a-InGaZnO4 at a low density of 5.53 g/cm³, Ga atom (bonded to 4 O; 3.22 Å from the defect) at an O vacancy holding one H (charge -1; as H on metal; the missing O was bonded to 2 In and 1 Zn; nearest metals Zn at 1.7 Å, In at 1.7 Å, In at 2.3 Å, Zn at 3.2 Å and In at 3.3 Å) by HSE06 on r²SCAN geometries (remark: such values missed their lab check; a learned potential made the glass; metals trap two of the electrons, and in HSE06 such forms are almost never as stable as charge +1; the sign means little, as η is near 1) -> nuclear quadrupole coupling constant C_Q of ⁷¹Ga 16.7 MHz
glassy Ga2O3, Ga atom (bonded to 4 O; to 5 O without the defect; 3.14 Å from the defect) at an O vacancy holding two H (charge 0; as two H on metals; the missing O was bonded to 3 Ga; nearest metals Ga at 1.7 Å, Ga at 1.9 Å, Ga at 2.1 Å, Ga at 2.9 Å and Ga at 3.2 Å) by LAK on r²SCAN geometries (remark: such values missed their lab check; a learned potential made the glass) -> nuclear quadrupole coupling constant C_Q of ⁷¹Ga 21.6 MHz